With r2SCAN+rVV10, we obtain for CdZrCl₆ (space group P3̄1m, trigonal) a conduction-band effective mass parallel to the ab plane of 16 m_0 and a m_e*[001] of 2.7 m_0. With r2SCAN+U, we obtain for CuZnMo2O8 (space group P1) a net magnetization of 0.08 μ_B/atom. With r2SCAN+rVV10, we obtain for KCeThTe6 (space group Amm2) a net magnetization of 0.00 μ_B/atom. With r2SCAN+U shifted to the HSE06 gap, we obtain for delafossite CuCoO₂ (space group R3̄m, rhombohedral) an ordinary-ray index of refraction at a wavelength of 589 nm of 3.06 and a refractive index n_c at 589 nm of 2.82. Calculations on TaV₅Rh₂ (space group P4̄m2, tetragonal) with r2SCAN meta-GGA yield a formation enthalpy of -0.34 eV/atom. With HSE06 hybrid DFT, we obtain for Ag₃SeF (space group P2₁/c, monoclinic) a computed E_g^dir of 0.70 eV, a computed fundamental gap including spin–orbit effects of 0.67 eV and a computed direct band gap with SOC of 0.69 eV. Calculations on Rb3BP2 (space group C2/c) with HSE06 hybrid DFT yield a computed E_g^dir of 2.58 eV and a computed fundamental gap including spin–orbit effects of 2.42 eV. Calculations on CdPaCl6 (space group R-3) with r2SCAN+rVV10 yield a mean Cd Bader volume of 15.8 Å³, a mean Pa Bader volume of 19.7 Å³ and a mean Cl Bader volume of 30.3 Å³.